Simulation summary

At the DFT (r2SCAN) level, MgZnAsI (No. 164) shows a V/N of 25.2 A^3/atom.
At the Meep, on r2SCAN level, Re5Al3 (No. 129) shows a wire-grid polarizer extinction ratio at 248 nm of 34.0 dB and an optical transmission through the wire-grid polarizer (WGP) at 248 nm of 50 %.
According to r2SCAN+U, Ra2CuO3 (No. 63) has a density of 8.50 g/cm^3 and an E_hull (compound itself excluded from the hull) of 73 meV/atom.
At the DFT (r2SCAN) level, Sc6MoO12 (No. 148) shows a V/N of 11.3 A^3/atom.
At the hybrid DFT (HSE06) level, Cr2TiO5 (No. 15) shows a calculated minimum direct energy gap of 3.22 eV.
At the HSE06 with spin-orbit coupling where it matters, over all directions level, MnAlSi (No. 107) shows an electron effective mass m* of 1.01 mₑ.
At the DFT (r2SCAN) level, the BaZn5(21-30) surface (No. 191) shows a γ_surf of 0.70 J/m².
According to DFT (r2SCAN), MgZr2N3 (No. 65) has a net magnetic moment μ of 0.00 μB per atom.